formula; symmetry; system; functional; result
orthorhombic W2GeSi3(010); Amm2, #38; 6.9-Å-thick slab; PBEsol; "nearest-neighbor distance averaged over all atoms 2.533 Å; film thickness measured between the outermost atomic centers 5.069 Å; smallest interatomic separation 2.465 Å"
alpha-cristobalite GaPO4(110); -; 9.9-Å-thick slab; PBEsol; "nearest-neighbor distance averaged over all atoms 1.594 Å; film thickness measured between the outermost atomic centers 7.104 Å; smallest interatomic separation 1.522 Å"
YbSi; Cmcm; (001) surface, 5.8 Å film; r2SCAN; "nearest-neighbor distance averaged over all atoms 2.712 Å; film thickness measured between the outermost atomic centers 4.094 Å; smallest interatomic separation 2.355 Å"
cubic HfOS(001); P2_13, #198; 5.6-Å-thick slab; PBEsol; "nearest-neighbor distance averaged over all atoms 2.092 Å; film thickness measured between the outermost atomic centers 4.268 Å; smallest interatomic separation 1.899 Å"
tetragonal Fe3Co2Al(110); P4/mmm, #123; 3.9-Å-thick slab; PBEsol; "nearest-neighbor distance averaged over all atoms 2.333 Å; film thickness measured between the outermost atomic centers 2.626 Å; smallest interatomic separation 2.288 Å"
cubic PdTe2(001); Pa-3, #205; 13.4-Å-thick slab; PBE; "nearest-neighbor distance averaged over all atoms 2.738 Å; film thickness measured between the outermost atomic centers 11.90 Å; smallest interatomic separation 2.724 Å"
MnP-type PtSi(010); -; 5.4-Å-thick slab; PBEsol; "nearest-neighbor distance averaged over all atoms 2.382 Å; film thickness measured between the outermost atomic centers 3.492 Å; smallest interatomic separation 2.366 Å"
monoclinic Sc5AlN6(100); C2/m, #12; 9.4-Å-thick slab; PBE; "nearest-neighbor distance averaged over all atoms 2.075 Å; film thickness measured between the outermost atomic centers 7.620 Å; smallest interatomic separation 1.955 Å"
orthorhombic CoPd(100); Pmmn, #59; 7.9-Å-thick slab; PBEsol; "nearest-neighbor distance averaged over all atoms 2.429 Å; film thickness measured between the outermost atomic centers 6.661 Å; smallest interatomic separation 2.354 Å"
hexagonal TaN(10-10); P6_3/mmc, #194; 5.0-Å-thick slab; PBEsol; "nearest-neighbor distance averaged over all atoms 2.123 Å; film thickness measured between the outermost atomic centers 3.787 Å; smallest interatomic separation 2.110 Å"
rhombohedral Au6Cu(11-20); R-3m, #166; 5.8-Å-thick slab; PBE; "nearest-neighbor distance averaged over all atoms 2.699 Å; film thickness measured between the outermost atomic centers 4.146 Å; smallest interatomic separation 2.548 Å"
orthorhombic CrSBr; Pmmn, #59; isolated sheet, 1-layer; r²SCAN+rVV10; "nearest-neighbor distance averaged over all atoms 2.427 Å; distance between the outermost atomic planes 5.607 Å; cell length a 3.519 Å; b lattice parameter 4.736 Å"